Computed values

Q: What does r2SCAN+rVV10 shifted to the HSE06 gap give for KAuS [Cmcm]?
A: The lowest photon energy with direct absorption coefficient α$_{dir}$ ≥ 1 μm⁻¹ is 3.46 eV, the theoretical absorption onset relative to the band gap is 0.47 eV, the lowest photon energy with direct absorption coefficient α$_{dir}$ ≥ 10 μm⁻¹ is 3.70 eV, the 589 nm absorption coefficient due to k-conserving transitions is 0.00 per μm and the ideal solar cell efficiency for a 0.5 μm thick absorber with direct absorption only is 1.7 %.

Q: What does r2SCAN+rVV10 shifted to the HSE06 gap give for C$_2$H$_4$N$_4$ [Cc]?
A: The lowest photon energy with direct absorption coefficient α$_{dir}$ ≥ 1 μm⁻¹ is 6.77 eV, the theoretical absorption onset relative to the band gap is 0.00 eV, the lowest photon energy with direct absorption coefficient α$_{dir}$ ≥ 10 μm⁻¹ is 6.81 eV, the 589 nm absorption coefficient due to k-conserving transitions is 0.00 per μm and the ideal solar cell efficiency for a 0.5 μm thick absorber with direct absorption only is 0.0 %.

Task: estimate the r2SCAN shifted to the HSE06 gap result for Sr₂NbWN₅ [Cmc2₁].
Answer: lowest photon energy with direct absorption coefficient α$_{dir}$ ≥ 1 μm⁻¹ 3.18 eV, theoretical absorption onset relative to the band gap 0.17 eV, lowest photon energy with direct absorption coefficient α$_{dir}$ ≥ 10 μm⁻¹ 3.40 eV, 589 nm absorption coefficient due to k-conserving transitions 0.00 per μm and ideal solar cell efficiency for a 0.5 μm thick absorber with direct absorption only 2.8 %

Task: estimate the r2SCAN+rVV10 shifted to the HSE06 gap result for C$_{14}$H$_{17}$NO$_2$ [P2$_1$].
Answer: lowest photon energy with direct absorption coefficient α$_{dir}$ ≥ 1 μm⁻¹ 5.35 eV, theoretical absorption onset relative to the band gap 0.00 eV, lowest photon energy with direct absorption coefficient α$_{dir}$ ≥ 10 μm⁻¹ 5.51 eV, 589 nm absorption coefficient due to k-conserving transitions 0.00 per μm and ideal solar cell efficiency for a 0.5 μm thick absorber with direct absorption only 0.0 %

Q: What does r2SCAN shifted to the HSE06 gap give for Cs$_2$LiCuF$_6$ [P-3m1]?
A: The lowest photon energy with direct absorption coefficient α$_{dir}$ ≥ 1 μm⁻¹ is 4.50 eV, the theoretical absorption onset relative to the band gap is 0.27 eV, the lowest photon energy with direct absorption coefficient α$_{dir}$ ≥ 10 μm⁻¹ is 4.64 eV, the 589 nm absorption coefficient due to k-conserving transitions is 0.00 per μm and the ideal solar cell efficiency for a 0.5 μm thick absorber with direct absorption only is 0.0 %.

Task: estimate the r2SCAN shifted to the HSE06 gap + spin-orbit coupling result for C4H4O6Pb [P212121].
Answer: lowest photon energy with direct absorption coefficient α$_{dir}$ ≥ 1 μm⁻¹ 5.08 eV, theoretical absorption onset relative to the band gap 0.11 eV, lowest photon energy with direct absorption coefficient α$_{dir}$ ≥ 10 μm⁻¹ 5.44 eV, 589 nm absorption coefficient due to k-conserving transitions 0.00 per μm and ideal solar cell efficiency for a 0.5 μm thick absorber with direct absorption only 0.0 %

Task: estimate the r2SCAN+rVV10 shifted to the HSE06 gap result for C22H22N4NiO4 [P-1].
Answer: lowest photon energy with direct absorption coefficient α$_{dir}$ ≥ 1 μm⁻¹ 3.00 eV, theoretical absorption onset relative to the band gap 0.04 eV, lowest photon energy with direct absorption coefficient α$_{dir}$ ≥ 10 μm⁻¹ 4.71 eV, 589 nm absorption coefficient due to k-conserving transitions 0.00 per μm and ideal solar cell efficiency for a 0.5 μm thick absorber with direct absorption only 3.2 %

Q: What does r2SCAN shifted to the HSE06 gap give for SrZr(PO$_4$)$_2$ [C2/m]?
A: The lowest photon energy with direct absorption coefficient α$_{dir}$ ≥ 1 μm⁻¹ is 6.01 eV, the theoretical absorption onset relative to the band gap is 0.10 eV, the lowest photon energy with direct absorption coefficient α$_{dir}$ ≥ 10 μm⁻¹ is 6.58 eV, the 589 nm absorption coefficient due to k-conserving transitions is 0.00 per μm and the ideal solar cell efficiency for a 0.5 μm thick absorber with direct absorption only is 0.0 %.

Q: What does r2SCAN shifted to the HSE06 gap give for K$_3$LiPu$_2$O$_6$ [C2/m]?
A: The lowest photon energy with direct absorption coefficient α$_{dir}$ ≥ 1 μm⁻¹ is 2.96 eV, the theoretical absorption onset relative to the band gap is 0.00 eV, the lowest photon energy with direct absorption coefficient α$_{dir}$ ≥ 10 μm⁻¹ is 3.06 eV, the 589 nm absorption coefficient due to k-conserving transitions is 0.00 per μm and the ideal solar cell efficiency for a 0.5 μm thick absorber with direct absorption only is 5.0 %.

Task: estimate the r2SCAN shifted to the HSE06 gap result for Ba$_4$CaZr$_5$O$_{15}$ [P4/mmm].
Answer: lowest photon energy with direct absorption coefficient α$_{dir}$ ≥ 1 μm⁻¹ 5.07 eV, theoretical absorption onset relative to the band gap 0.43 eV, lowest photon energy with direct absorption coefficient α$_{dir}$ ≥ 10 μm⁻¹ 5.63 eV, 589 nm absorption coefficient due to k-conserving transitions 0.00 per μm and ideal solar cell efficiency for a 0.5 μm thick absorber with direct absorption only 0.0 %

Task: estimate the r2SCAN shifted to the HSE06 gap result for PrGeBO5 [P31] (remark: 4f levels left out).
Answer: lowest photon energy with direct absorption coefficient α$_{dir}$ ≥ 1 μm⁻¹ 6.59 eV, theoretical absorption onset relative to the band gap 0.55 eV, lowest photon energy with direct absorption coefficient α$_{dir}$ ≥ 10 μm⁻¹ 7.23 eV, 589 nm absorption coefficient due to k-conserving transitions 0.00 per μm and ideal solar cell efficiency for a 0.5 μm thick absorber with direct absorption only 0.0 %

Q: What does r2SCAN shifted to the HSE06 gap give for Rb$_2$OsF$_8$ [Imm2]?
A: The lowest photon energy with direct absorption coefficient α$_{dir}$ ≥ 1 μm⁻¹ is 6.05 eV, the theoretical absorption onset relative to the band gap is 2.81 eV, the lowest photon energy with direct absorption coefficient α$_{dir}$ ≥ 10 μm⁻¹ is 6.16 eV, the 589 nm absorption coefficient due to k-conserving transitions is 0.00 per μm and the ideal solar cell efficiency for a 0.5 μm thick absorber with direct absorption only is 0.2 %.